First-principles data

diamond cubic elemental silicon (Fd-3m), Al interstitial defect, charge state +1, free-carrier scattering neglected, defect concentration 1 × 10²⁰ cm⁻³ by HSE06 (partly with r²SCAN force constants) + T-matrix and Boltzmann transport (remark: the same calculation in r2SCAN missed its lab check on dopants that give free carriers; from a small supercell, whose images affect the defect strongly) -> κ_lat at 300 K with defect-induced IFC changes alone (defect mass set to zero) 131 W/m·K
bare a-InGaZnO4, C atom (bonded to 3 H and O) of intact adsorbed MeOH, adsorbed at a surface density of 0.86 × 10¹⁴ per cm² by HSE06 ΔSCF on r²SCAN+rVV10 geometries (remark: not checked against measurements; one small patch, and a learned potential made the glass) -> C 1s binding energy shift relative to C bonded to 3 H and O in gas-phase methanol 0.27 eV
polar o-ZrO2 with 12.5% of the cations replaced by Y, placed by filling adjacent cation planes normal to its b axis in turn, and 3.12% of the O sites vacant for compensation, variable-cell relaxation to zero stress, Zr28Y4O62 supercell by HSE06 (remark: not checked against measurements; the polar phase is strongly distorted) -> calculated energy gap (counting any defect levels) 5.43 eV
O vacancy with added F near the amorphous Al2O3/amorphous InGaZnO4 interface, 2.5 angstroms inside the InGaZnO4 (amorphous) from interface 2 by HISS (remark: one site in one model; a nearby site is lower; a lower state of another sort isn't counted; a lower structure may be missing; not checked against measurements) -> binding energy Eb referenced to an isolated F atom, positive for a bound state, for the Fermi level at the valence band maximum of amorphous InGaZnO4 2.13 eV, Eb(F) at EF = midgap of a-InGaZnO4 (vs. free F atom, Eb > 0 means bound) 3.91 eV